DFT results

Crystal	System	Theory	Remark	Result
amorphous In-Ga-Zn-O (In:Ga:Zn = 5:1:3)	Zn atom (bonded to 4 O; 3.10 Å from the defect) at interstitial H (charge -1; as a hydroxyl; nearest metals Zn at 2.4 Å, In at 2.5 Å, In at 2.6 Å, In at 2.9 Å and In at 3.1 Å)	HSE06 on r²SCAN geometries	such values missed their lab check; a learned potential made the glass; it may ionize in a larger cell; metals trap two of the electrons, and in HSE06 such forms are almost never as stable as charge +1; includes a lasting rearrangement of the glass	⁶⁷Zn quadrupole coupling C_Q (eQV_zz/h) -22.3 MHz
amorphous In-Ga-Zn-O (In:Ga:Zn = 4:2:3)	Zn atom (bonded to 3 O; to 4 O without the defect; 2.61 Å from the defect) at an O vacancy (charge +2; the missing O was bonded to 2 In and 2 Zn; nearest metals Zn at 2.3 Å, In at 2.5 Å, Zn at 2.6 Å, In at 3.1 Å and In at 3.3 Å)	r2SCAN meta-GGA	such values missed their lab check; a learned potential made the glass	⁶⁷Zn quadrupole coupling C_Q (eQV_zz/h) 55.0 MHz; η (EFG) 0.19
amorphous In-Ga-Zn-O (In:Ga:Zn = 1:3:6)	Zn atom (bonded to 4 O at 1.94 to 1.99 Å), defect-free, quenched sample 1	HSE06 on r²SCAN geometries	such values missed their lab check; a learned potential made the glass; the sign means little, as η is near 1	⁶⁷Zn quadrupole coupling C_Q (eQV_zz/h) -15.2 MHz
amorphous In-Ga-Zn oxide (In:Ga:Zn = 3:1:2)	Zn atom (bonded to 5 O; 3.73 Å from the defect) at an O vacancy (charge 0; the missing O was bonded to 2 In, 1 Ga and 1 Zn; nearest metals In at 1.5 Å, In at 1.7 Å, Ga at 2.3 Å, Zn at 2.9 Å and Ga at 3.4 Å)	HSE06 on r²SCAN geometries	such values missed their lab check; a learned potential made the glass; includes a lasting rearrangement of the glass	⁶⁷Zn quadrupole coupling C_Q (eQV_zz/h) 14.9 MHz
a-In-Zn-O (cation ratio In:Zn = 1:3)	Zn atom (bonded to 4 O; 3.56 Å from the defect) at an O vacancy (charge +2; the missing O was bonded to 1 In and 3 Zn; nearest metals In at 2.1 Å, Zn at 2.3 Å, Zn at 2.7 Å, Zn at 3.1 Å and Zn at 3.2 Å)	r2SCAN meta-GGA	such values missed their lab check; a learned potential made the glass	⁶⁷Zn quadrupole coupling C_Q (eQV_zz/h) 10.9 MHz; η (EFG) 0.81
amorphous In-Ga-Zn-O (In:Ga:Zn = 1:1:4)	Zn atom (bonded to 4 O; 3.03 Å from the defect) (the higher in coupling of 2 such) at interstitial H (charge -1; as H on metal; nearest metals Ga at 1.6 Å, Zn at 2.6 Å, Zn at 2.9 Å, Zn at 3.0 Å and Zn at 3.0 Å)	LAK on r²SCAN geometries	such values missed their lab check; a learned potential made the glass; usually not the lowest form at this charge	⁶⁷Zn quadrupole coupling C_Q (eQV_zz/h) 13.7 MHz
a-Ga-Zn-O (cation ratio Ga:Zn = 1:2)	Zn atom (bonded to 4 O at 1.98 to 2.01 Å), defect-free, quenched sample 2	HSE06 on r²SCAN geometries	such values missed their lab check; a learned potential made the glass	⁶⁷Zn quadrupole coupling C_Q (eQV_zz/h) -16.0 MHz
a-InGaZnO4 obtained at a quenching rate of 270 K ps⁻¹	Zn atom (bonded to 4 O at 1.91 to 2.07 Å), defect-free, quenched sample 6	HSE06 on r²SCAN geometries	such values missed their lab check; a learned potential made the glass	⁶⁷Zn quadrupole coupling C_Q (eQV_zz/h) -15.1 MHz
amorphous In-Ga-Zn-O (In:Ga:Zn = 1:1:2)	Zn atom (bonded to 4 O at 1.89 to 2.01 Å), defect-free, quenched sample 6	r2SCAN meta-GGA	such values missed their lab check; a learned potential made the glass	⁶⁷Zn quadrupole coupling C_Q (eQV_zz/h) -20.7 MHz; η (EFG) 0.06
a-Ga-Zn-O (cation ratio Ga:Zn = 1:5)	Zn atom (neighbours O at 1.96, 1.97, 1.99 and 2.03 Å; nearest metal Zn at 2.63 Å; 2.59 Å from the defect) at interstitial H (charge +1; as a hydroxyl; nearest metals Zn at 2.4 Å, Zn at 2.6 Å, Zn at 2.6 Å, Zn at 2.6 Å and Zn at 2.7 Å)	LAK on r²SCAN geometries	such values missed their lab check; a learned potential made the glass	⁶⁷Zn quadrupole coupling C_Q (eQV_zz/h) 14.5 MHz; η (EFG) 0.14
amorphous In-Zn oxide (In:Zn = 1:1)	Zn atom (bonded to 4 O; 2.29 Å from the defect) at interstitial H (charge -1; as H on metal; nearest metals In at 1.8 Å, Zn at 2.3 Å, Zn at 2.6 Å, Zn at 2.7 Å and In at 3.2 Å)	r2SCAN meta-GGA	such values missed their lab check; a learned potential made the glass; usually not the lowest form at this charge	⁶⁷Zn quadrupole coupling C_Q (eQV_zz/h) -21.1 MHz; η (EFG) 0.71
amorphous In-Ga-Zn oxide (In:Ga:Zn = 2:1:1)	Zn atom (bonded to 4 O; 3.22 Å from the defect) at an O vacancy holding two H (charge +2; as one H on metal and a hydroxyl; the missing O was bonded to 2 In and 2 Zn; nearest metals Zn at 1.9 Å, In at 2.2 Å, In at 2.2 Å, Zn at 2.6 Å and Zn at 3.5 Å)	HSE06 on r²SCAN geometries	such values missed their lab check; a learned potential made the glass	⁶⁷Zn quadrupole coupling C_Q (eQV_zz/h) 14.4 MHz
amorphous In-Ga-Zn-O (In:Ga:Zn = 2:1:2)	Zn atom (bonded to 5 O; to 4 O without the defect; 2.51 Å from the defect) at interstitial H (charge +1; as a hydroxyl; nearest metals Zn at 2.5 Å, Zn at 2.5 Å, Zn at 2.5 Å, In at 2.6 Å and In at 2.7 Å)	r2SCAN meta-GGA	such values missed their lab check; a learned potential made the glass; the structure isn't a minimum in HSE06	⁶⁷Zn quadrupole coupling C_Q (eQV_zz/h) 9.4 MHz; η (EFG) 0.32
a-Ga-Zn-O (cation ratio Ga:Zn = 2:1)	Zn atom (bonded to 4 O at 1.90 to 2.04 Å), defect-free, quenched sample 2	HSE06 on r²SCAN geometries	such values missed their lab check; a learned potential made the glass; the sign means little, as η is near 1	⁶⁷Zn quadrupole coupling C_Q (eQV_zz/h) 16.6 MHz
a-In-Zn-O (cation ratio In:Zn = 1:5)	Zn atom (bonded to 4 O; 2.57 Å from the defect) at interstitial H (charge +1; as a hydroxyl; nearest metals Zn at 2.5 Å, Zn at 2.5 Å, Zn at 2.5 Å, Zn at 2.6 Å and Zn at 2.7 Å)	HSE06 on r²SCAN geometries	such values missed their lab check; a learned potential made the glass	⁶⁷Zn quadrupole coupling C_Q (eQV_zz/h) 17.6 MHz
amorphous In-Ga-Zn oxide (In:Ga:Zn = 5:1:6)	Zn atom (bonded to 4 O and 1 H; to 4 O without the defect; 1.77 Å from the defect) at interstitial H (charge -1; as H on metal; nearest metals Zn at 1.7 Å, Zn at 1.7 Å, Zn at 1.8 Å, In at 2.9 Å and Zn at 3.3 Å)	LAK on r²SCAN geometries	such values missed their lab check; a learned potential made the glass; usually not the lowest form at this charge; includes a lasting rearrangement of the glass	⁶⁷Zn quadrupole coupling C_Q (eQV_zz/h) 29.2 MHz
a-In-Zn-O (cation ratio In:Zn = 1:2)	Zn atom (bonded to 4 O; 3.43 Å from the defect) at interstitial H (charge -1; as H on metal; nearest metals Zn at 1.6 Å, Zn at 1.8 Å, Zn at 2.3 Å, Zn at 3.1 Å and In at 3.3 Å)	LAK on r²SCAN geometries	such values missed their lab check; a learned potential made the glass; usually not the lowest form at this charge; includes a lasting rearrangement of the glass	⁶⁷Zn quadrupole coupling C_Q (eQV_zz/h) 12.4 MHz
a-Ga-Zn-O (cation ratio Ga:Zn = 1:1)	Zn atom (bonded to 4 O; 3.69 Å from the defect) at an O vacancy holding one H (charge +1; as H on metal; the missing O was bonded to 3 Ga; nearest metals Ga at 1.7 Å, Ga at 2.0 Å, Ga at 2.7 Å, Zn at 3.2 Å and Zn at 3.2 Å)	HSE06 on r²SCAN geometries	such values missed their lab check; a learned potential made the glass	⁶⁷Zn quadrupole coupling C_Q (eQV_zz/h) 15.6 MHz
amorphous In-Ga-Zn-O (In:Ga:Zn = 1:3:2)	Zn atom (bonded to 4 O at 1.96 to 2.04 Å), defect-free, quenched sample 7	LAK on r²SCAN geometries	such values missed their lab check; a learned potential made the glass	⁶⁷Zn quadrupole coupling C_Q (eQV_zz/h) 31.6 MHz